Calculated properties

Compound  System  Theory  Remark  gas-phase ΔE$_{el}$ part of the activation Gibbs energy at 25 °C [kJ mol⁻¹]  Continuum solvation contribution to ΔG‡ at 25 °C [kJ mol⁻¹]  ZPE contribution to ΔG‡ at 25 °C [kJ mol⁻¹]  ΔH$_{therm}$ contribution to ΔG‡(25 °C) [kJ mol⁻¹]  Contribution of the entropy of activation to ΔG‡ at 25 °C (−TΔS‡) [kJ mol⁻¹]
oxidation by aqueous H$_2$SO$_5$ of the Si–Si bond in silicon modeled as a Si(SiH$_3$)(OH)$_2$–SiH$_3$ cluster  3 further explicit waters, etchant at 1 mol/L, its parts already together, one-step oxidation  ωB97M-V/SMD//B3LYP-D4  this method missed its lab check; B3LYP-D4 and ωB97M-V disagree, so the saddle may be misplaced  13.1  54.8  3.2  -0.6  55.3
aqueous cleavage of the Si-O bond of SiF3-OSi(CH3)3 (a cluster model of a silylated oxide or low-k film) by HF  3 further explicit waters, etchant at 1 mol/L, associative path  ωB97M-V/SMD//B3LYP-D4  this method missed its lab check  100.0  -46.4  -7.2  -0.2  -2.9
aqueous-phase Si–O bond scission by H$_3$PO$_4$ + H$_3$O⁺ in the SiO$_2$ model cluster Si(OH)$_3$-OSiH$_3$  3 further explicit waters, etchant at 1 mol/L, its parts already together, associative path  ωB97M-V/SMD//B3LYP-D4  this method missed its lab check; a lower path may exist  13.8  -15.9  8.6  -3.6  64.2
aqueous cleavage of the Si-O bond of Si(OH)3-OCH3 (a cluster model of deposited SiO2) by water  3 further explicit waters, in pure water, associative path  ωB97M-V/SMD//B3LYP-D4  this method missed its lab check  35.5  -3.9  7.1  -6.5  56.5
aqueous reaction of water with Si(NH$_2$)$_3$-N(SiH$_3$)$_2$ (a model cluster for silicon nitride) that breaks the Si–N bond with the help of H$_2$PO$_4$⁻  3 further explicit waters, etchant at 1 mol/L, associative path  ωB97M-V/SMD//B3LYP-D4  this method missed its lab check; probably overstates the barrier, as another protonated group would leave first; a lower path may exist; ωB97M-V's Si-N barriers are far below those from measured etch rates  310.8  -163.6  -17.9  3.1  -9.0
the aqueous cleavage of the Si-Si bond of SiF2-Si on an edge of a ten-atom cage cut from silicon and capped with H, as on a (100) face (a cluster model of silicon) by OH⁻  3 further explicit waters, etchant at 1 mol/L, associative path  ωB97M-V/SMD//B3LYP-D4  this method missed its lab check; rough, as its top isn't a saddle  -64.7  38.4  7.5  -0.5  57.9
NH$_3$-assisted hydrolysis of the Si–F bond in Si(OSiH$_3$)$_3$–F (a cluster model of fluorinated SiO$_2$) in aqueous solution  3 further explicit waters, etchant at 1 mol/L, associative path  ωB97M-V/SMD//B3LYP-D4  this method missed its lab check  -48.9  21.2  12.0  -3.5  67.0
breaking of the germanium-germanium bond in GeH$_2$F-GeH$_3$ (a molecular model of germanium) by the HF$_2$⁻ ion in water  3 further explicit waters, etchant at 1 mol/L, associative path  ωB97M-V/SMD//B3LYP-D4  this method missed its lab check; ωB97M-V's barriers for Ge and SiGe are far above those from measured etch rates  20.6  58.3  0.1  1.0  50.2
aqueous cleavage of the Si-O bond of Si(OH)3-OAs(OH)2 (a cluster model of arsenic-doped oxide) by HF with H3O⁺  3 further explicit waters, etchant at 1 mol/L, its parts already together, associative path  ωB97M-V/SMD//B3LYP-D4  this method missed its lab check  -74.6  63.0  7.6  0.9  53.8
Si-H cleavage reaction between the HF$_2$⁻ anion and SiGe in aqueous media (cluster model: Si(GeH$_3$)F$_2$-H)  3 further explicit waters, etchant at 1 mol/L, associative path  ωB97M-V/SMD//B3LYP-D4  this method missed its lab check  87.1  -51.1  -8.4  -1.9  3.0
Sc–O bond cleavage in Sc(OH)$_2$(H$_2$O)-OSc(OH)$_2$(H$_2$O) (a cluster model of Sc$_2$O$_3$) by H$_2$O$_2$ in aqueous solution with the reagent's O–O bond left intact  3 further explicit waters, etchant at 1 mol/L, a path on which the metal first binds the new group  ωB97M-V/SMD//B3LYP-D4  this method missed its lab check; the metal has fewer neighbors than in many solids, so may react far more easily than its film; the metal may hold too few waters; ωB97M-V's barriers on metals are below measured ones; forms with a further bridge, which can be much lower, were left out  -20.2  63.5  -0.1  -6.5  12.3
aqueous cleavage of the Ti-N bond of Ti(OH)3-NH2 (a cluster model of the oxidised surface of a nitride of Ti) by HO2⁻ (keeping its O-O bond)  3 further explicit waters, etchant at 1 mol/L, a path on which the metal first binds the new group  ωB97M-V/SMD//B3LYP-D4  this method missed its lab check; the metal has fewer neighbors than in many solids, so may react far more easily than its film; the metal may hold too few waters; ωB97M-V's barriers on metals are below measured ones  91.6  -47.5  -2.3  -3.4  6.4
Si-O bond breaking by F⁻ in the water-solvated Si(OSiH$_3$)(CH$_3$)$_2$-OSiH$_3$ cluster model of a low-dielectric-constant organosilicate  3 further explicit waters, etchant at 1 mol/L, direct path with no adduct  ωB97M-V/SMD//B3LYP-D4  this method missed its lab check; a lower path may exist  29.3  20.7  6.9  0.9  55.8
aqueous cleavage of the Si-O bond of SiF3-OSO2OH (a cluster model of SiO2 in sulfuric acid) by HF2⁻  3 further explicit waters, etchant at 1 mol/L, associative path  ωB97M-V/SMD//B3LYP-D4  this method missed its lab check  50.6  -36.4  -0.1  -2.8  6.8
cleavage of the Ge–Te bond by H$_3$PO$_4$ in water for the GeH$_2$(OH)-TeGeH$_3$ cluster model of GeTe  3 further explicit waters, etchant at 1 mol/L, direct path with no adduct  ωB97M-V/SMD//B3LYP-D4  this method missed its lab check; the vibrations don't confirm a saddle  -64.2  63.9  11.5  -5.2  67.5
the aqueous cleavage of the Hf-O bond of Hf(OH)3-OHf(OH)3 (a cluster model of HfO2) by HF  3 further explicit waters, etchant at 1 mol/L, a path on which the metal first binds the new group  ωB97M-V/SMD//B3LYP-D4  this method missed its lab check; the metal has fewer neighbors than in many solids, so may react far more easily than its film; the metal may hold too few waters; ωB97M-V's barriers on metals are below measured ones; forms with a further bridge, which can be much lower, were left out  94.0  -38.6  -1.0  -3.7  7.5